Computed values

With SevenNet-l3i5+D3(BJ) (machine-learned potential), we obtain for tetragonal BiGaO₂S (P4mm, #99) a compression modulus of 92 GPa.

Calculations on tetragonal ScZr₂Al (I4̄m2, #119) with GGA-PBEsol yield a directionally averaged resistivity–mean free path product of 21.71 10⁻¹⁶ Ω m², an in-plane ρλ product of 22.40 10⁻¹⁶ Ω m², a ρλ product along [001] of 20.44 10⁻¹⁶ Ω m², a ν (Hill average) of 0.265, an isotropic aggregate VP of 5.534 km s⁻¹ and a transverse acoustic velocity vT in polycrystalline form of 3.129 km s⁻¹.

Calculations on rhombohedral In₃GaP₃Sb (R3m, #160) (+3% uniaxial strain along [1-100]) with PBE0 yield a volume per atom of 26.8 Å3/atom.

With GGA-PBEsol, we obtain for monoclinic CaMnTe₂O₈ (C2/m, #12) a compression modulus of 67 GPa.

Calculations on TiTa2W (P4/mmm) with r²SCAN yield a volume per atom of 17.2 Å3/atom.

With BEEF-vdW, we obtain for α-RbN₃ a volume per atom of 20.4 Å3/atom.

With GGA-PBEsol, we obtain for Ti2AgH2 (I4/mmm) a lowest ω_opt(Γ) (< 0 if imaginary) of 136.8 cm^-1.

With MACE-MPA-0 (machine-learned potential), we obtain for monoclinic Zn₂GeSiSb₂As₂ (C2, #5) an arithmetic mean of the Voigt and Reuss shear moduli of 21.93 GPa, a VRH-averaged elastic modulus E of 58.07 GPa, a max. Γ phonon freq. (computed cell) of 319.0 cm^-1, a mixing energy relative to Zn₂GeSiAs₄ and Zn₂GeSiSb₄ in the I4̄ structure of 24.09 meV/atom, a ν (Hill average) of 0.324 and an isotropic aggregate VP of 4.090 km s⁻¹.

With r²SCAN, we obtain for rhombohedral ordered In₀.₂Ga₀.₈P (R3m, #160) (-2% uniaxial strain along [0001]) an E_strained − E_unstrained of 4.309 meV/atom and a σ_uniaxial (tensile > 0) of -3.236 GPa.

Calculations on Sr2IrH5 (I4mm) (+3.6% uniaxial strain along [001], other dimensions held) with LDA yield an E_strained − E_unstrained of 5.216 meV/atom and a σ_uniaxial (tensile > 0) of 3.488 GPa.

Calculations on rhombohedral BaClBr (R3̄m, #166) with HSE06+BSE yield a binding energy E_bind of the lowest momentum-direct exciton of 0.771 eV, an energy of the first bright exciton of 5.661 eV and a BSE refractive index at 589 nm of 1.908.

With r²SCAN, we obtain for FeIn (P4/mmm) (remark: doubtful: it relaxed to a cell whose proportions differ from the given one's by over 8%) a N(E) within ~0.2 eV of EF of 0.639 states/eV per atom, a mean magnitude of the group velocity on the Fermi surface of 4.143 10⁵ m/s, a DOS spin polarization near EF of -61.86 % and a maximum atom-resolved spin moment of 2.683 μ_B.

Calculations on Rh3AsP (I212121) with WC (remark: doubtful: it includes the strain energy of another functional's geometry) yield a heat of formation of -0.55 eV/atom.

With r²SCAN, we obtain for TiPdSi (P-62m) a heat of formation of -0.84 eV/atom.

Calculations on monoclinic BaSr₃Ga₄In₄ (Pm, #6) with PET-OMat-S (machine-learned potential) (remark: without LO-TO splitting) yield a maximum zone-center phonon frequency (no LO-TO splitting) of 154 cm^-1.

Calculations on orthorhombic Ti₃Zn₂Cd (Cmmm, #65) with GGA-PBEsol (remark: without LO-TO splitting) yield a maximum zone-center phonon frequency (no LO-TO splitting) of 257 cm^-1.

Calculations on MoPt2-type VPt₂ with r²SCAN yield a calculated E_gap of 0.00 eV.

Calculations on cubic CuHf₃N₄ (Pm3̄m, #221) with PET-OMAD-S (machine-learned potential) yield a heat of formation of -1.44 eV/atom.

With GFN1-xTB (tight binding), we obtain for rhombohedral Sn₂Si₇C (R3m, #160) a volume per atom of 21.2 Å3/atom.

With HSE06, we obtain for hexagonal LaYNi₄In₂ (P6̄m2, #187) a C33 of 103.2 GPa, a C44 of 28.93 GPa, a ν (Hill average) of 0.326, an isotropic aggregate VP of 4.039 km s⁻¹, a transverse acoustic velocity vT in polycrystalline form of 2.052 km s⁻¹ and a Debye temperature ΘD from the average sound velocity of 257.6 K.

With SCAN+rVV10, we obtain for orthorhombic In₂GeCl₂Br₂ (Immm, #71) a heat of formation of -0.86 eV/atom.

Calculations on orthorhombic BeZnS₂ (Pmc2₁, #26) with r2SCAN+rVV10 (remark: doubtful: it includes the strain energy of another functional's geometry) yield a heat of formation of -1.12 eV/atom.

Calculations on Sn3Si5GeC3 (Cm) with SevenNet-l3i5 (machine-learned potential) yield an arithmetic mean of the Voigt and Reuss shear moduli of 34.26 GPa, a VRH-averaged elastic modulus E of 91.56 GPa, a max. Γ phonon freq. (computed cell) of 765.3 cm^-1, a mixing energy relative to SnGe₂C and SnSi₂C in the R3m structure of 25.83 meV/atom, a ν (Hill average) of 0.336 and a theoretical Vickers hardness (Hv, empirical model) of 5.173 GPa.

With HSE06, we obtain for Sr2Ag2AsPO8 (Amm2) a volume per atom of 14.8 Å3/atom.

Calculations on cubic ZrIrCuIn (F4̄3m, #216) with GGA-PBEsol yield a lowest ω_opt(Γ) (< 0 if imaginary) of 89.40 cm^-1.

With HSE06, we obtain for WNi6Sn (P4/mmm) (remark: without LO-TO splitting) a maximum zone-center phonon frequency (no LO-TO splitting) of 267 cm^-1.

With LDA, we obtain for monoclinic ordered Ga₀.₄Al₀.₆As (Cm, #8) a calculated direct gap Eg,dir of 1.185 eV.

With GGA-PBEsol, we obtain for hexagonal MgSc₂N (P6₃/mmc, #194) a heat of formation of -1.05 eV/atom.

With B3LYP+SOC, we obtain for tetragonal BeCdZn₂S₄ (I4̄2m, #121) a C33 of 94.07 GPa, a C44 of 47.82 GPa, a ν (Hill average) of 0.279, an isotropic aggregate VP of 5.489 km s⁻¹, a transverse acoustic velocity vT in polycrystalline form of 3.039 km s⁻¹ and a Debye temperature ΘD from the average sound velocity of 370.0 K.

Calculations on GaAl5SbAs5 (P3m1) (-4.5% biaxial strain in the (0001) plane) with TPSSh yield a volume per atom of 22.4 Å3/atom.

Calculations on tetragonal MgCuTeF (P4/nmm, #129) with GGA-PBEsol yield a compression modulus of 72 GPa.

Calculations on orthorhombic La₂AlSi (Amm2, #38) with LDA (remark: doubtful: it includes the strain energy of another functional's geometry) yield a heat of formation of -0.57 eV/atom.